1. Sc2TaCo3 (P4/mmm, tetragonal): PBEsol+DMFT largest lasting moment of a d shell in the paramagnet 0.445 μB, largest instantaneous moment of a d shell 1.488 μB, mass enhancement of the quasiparticles 1.631
2. YTiAu6 (Pmm2, orthorhombic), neutral Au-site vacancy (site 2 of 4), supercell of 32 atoms: HSE density of states within about 0.4 eV of the Fermi level 0.382 states/eV per atom